Simulation summary

Crystal, Space group, Functional, Remark, E_form [eV per atom]
HfTiCN, P2/m, PET-OMat-S (machine-learned potential), -, -1.39
Al3B2P3Sb2, R3m, MACE-MPA-0 (machine-learned potential), -, -0.08
BaZnO2, P3121, SCAN+rVV10, -, -2.34
Ga2GeNi9, "P-3m1, no. 164", r2SCAN, -, -0.27
AlLa2NSr, "P4/mmm, no. 123", PBEsol, -, -0.66
Ba3Bi2Ca3H3Sb, "R32, no. 155", SevenNet-0 (machine-learned potential), -, -0.81
Rh3Ag, Cmmm, r2SCAN, -, 0.25
Cu3Ni, "Pm-3m, no. 221", LDA, -, 0.01
AuCN, P6mm, r2SCAN, doubtful: it includes the strain energy of another functional's geometry, 0.30
HfGe4SiN8, R3m, BLYP, doubtful: it includes the strain energy of another functional's geometry, -0.05
Au6NbTa2, "R-3m, no. 166", PET-MAD-S 1.6 (machine-learned potential), -, -0.10
Ba3Sc4O9, R-3m, SCAN, doubtful: it includes the strain energy of another functional's geometry, -3.60